Calculations on Sc6Sn2N (Fm-3m) with PBEsol yield a wavenumber of the lowest-lying optical phonon at the Brillouin zone centre (negative if imaginary) of 103.8 cm-1.
With SevenNet-0 (machine-learned potential), we obtain for O3PtSTi (Cm, #8) a maximum zone-centre phonon frequency ω_max of the modelled cell of 679.7 cm-1.
Calculations on the (110) surface of AlGa2Sr (Pnma, #62) (9.1 Å film) with PET-OMat-S (machine-learned potential) yield a surface formation energy of 0.72 J m-2.
Calculations on the (001) surface of C5Ta4Zr (I4/mmm, #139) (11.2 Å film) with optB88-vdW (remark: doubtful: it includes the strain energy of another functional's geometry) yield a surface formation energy of 2.02 J m-2.
With PET-OMAD-S (machine-learned potential), we obtain for Au_Ag in Ag2Ba3 (R-3, #148) (1 in 12) a ΔE_sub of -0.95 eV.
Calculations on the (001) surface of GaIrY (Pnma, #62) (7.7 Å film) with r²SCAN+SOC yield a surface formation energy of 1.58 J m-2.
With PBEsol+SOC, we obtain for KPrO2 (R-3m) a DOS near EF (about ±0.2 eV) of 1.417 states/eV per atom, a maximum spin magnetic moment on a single atom of 1.833 μB and a magnitude of the largest atomic orbital magnetic moment of 1.302 μB.
Calculations on the (110) surface of Co2Ga3Ni (P4/mmm, #123) (5.9 Å film) with HSE06 yield a vacuum work function of 4.76 eV.
Calculations on the (001) surface of GaSc2Sn3 (I4_1/amd, #141) (15.1 Å film) with HSE06 yield a calculated E_gap of 0.00 eV.
Calculations on a neutral Ru vacancy in MgRuAs (Pnma) (24-atom cell) with PBEsol yield a DOS near EF (about ±0.4 eV) of 0.442 states/eV per atom.
Calculations on Al_Ga⁰ in Al5GaN6 (P3m1, #156) (48-atom cell) with PBEsol yield a calculated width of the largest electronic gap close to EF of 3.650 eV and a calculated energy gap between occupied and unoccupied states of 3.650 eV.
Calculations on a neutral Al vacancy in Ag4Al3 (R3) (28-atom cell, Ag-rich) with r2SCAN yield a defect formation enthalpy ΔHf of 0.26 eV.
Calculations on the (010) surface of Al3Pt (Pnma, #62) (11.5 Å film) with v2-sregTM yield a DOS near EF (about ±0.2 eV) of 0.293 states/eV per atom.
With LDA, we obtain for Va_Ga⁰ (next to 4 Sb) in Ga3PSb2 (P3m1, #156) (24-atom cell) a DOS near EF (about ±0.4 eV) of 0.319 states/eV per atom.
Calculations on Ir_Co in fluorite-type CoSi2 (Fm-3m, #225) (1 in 8) with r2SCAN yield a ΔE_sub of -0.17 eV.
Calculations on a (110) slab of AlRh2Ta (about 10 Å thick, with Sn for the outermost Al) with HISS yield a DOS near EF (about ±0.2 eV) of 0.448 states/eV per atom.
With PET-OMat-S (machine-learned potential), we obtain for LaPd2Zr (P4/mmm, #123) a wavenumber of the lowest-lying optical phonon at the Brillouin zone centre (negative if imaginary) of 52.23 cm-1.
With r2SCAN, we obtain for Pb_Ta in TaW7 (P4/mmm, #123) (1 in 4) an a-axis lattice constant of 4.511 Å, a unit-cell parameter c of 6.388 Å, a ⟨dNN⟩ (dopant site, 8-fold coordination) of 2.834 Å and a volume change per atom of 0.834 %.
With PBEsol, we obtain for Sc2AgGa2 (C2/m) a DOS near EF (about ±0.4 eV) of 0.669 states/eV per atom.
With HISS+SOC, we obtain for the (001) surface of Ge2MoSi4Ta2 (C2, #5) (13.2 Å film) a DOS near EF (about ±0.2 eV) of 0.404 states/eV per atom.
Calculations on the (11-20) surface of CuPt3 (R-3m, #166) (8.2 Å film) with AM05 (remark: doubtful: it includes the strain energy of another functional's geometry) yield a surface formation energy of 2.52 J m-2.
Calculations on MoNb2ReS8 (Imm2, #44) with HSE06+D3(BJ) yield a DOS near EF (about ±0.4 eV) of 0.350 states/eV per atom.
With r²SCAN+SOC, we obtain for YHfPt6 (P4/mmm) a DOS near EF (about ±0.4 eV) of 0.492 states/eV per atom.
With WC, we obtain for the (10-10) surface of Ca3GaZn2 (P-3m1, #164) (13.3 Å film) a calculated E_gap of 0.00 eV.
Calculations on H substituting for O in hexagonal ZrO (P-62m) (1 in 18) with HSE06 yield a ΔE_sub of 5.76 eV.
With BEEF-vdW, we obtain for the (110) surface of AuSb (Fm-3m, #225) (8.0 Å film) (remark: doubtful) a DOS near EF (about ±0.2 eV) of 0.507 states/eV per atom.
With HSE06, we obtain for the (110) surface of Ga2O7Si2 (C2/m, #12) (14.5 Å film) a calculated E_gap of 5.05 eV.
With r2SCAN, we obtain for Mg2N4SrW (Pmn2_1, #31) an a-axis lattice constant of 7.477 Å, a lattice parameter b of 5.741 Å and a unit-cell parameter c of 5.478 Å.
With HSE06, we obtain for Cu_Ni in BCo2Ni (C2, #5) (1 in 8) a DOS near EF (about ±0.4 eV) of 0.229 states/eV per atom, a spin polarization near EF of -9.67 %, a total magnetization of the cell of 30.79 μB and a maximum spin magnetic moment on a single atom of 2.092 μB.
With r2SCAN, we obtain for Va_Na⁰ (site 2 of 2) in BiI6InNa2 (R3, #146) (40-atom cell, from the pure elements) a defect formation enthalpy ΔHf of 2.89 eV.
Calculations on AuNiSb (F-43m) with PBEsol+DMFT yield a largest local d moment surviving at long times in the paramagnet of 0.084 μB and a max. instantaneous d moment of 0.961 μB.
Calculations on In4RhSc5 (P4/mmm, #123) with HSE06 (remark: doubtful: it includes the strain energy of another functional's geometry) yield a formation energy per atom of -0.68 eV per atom.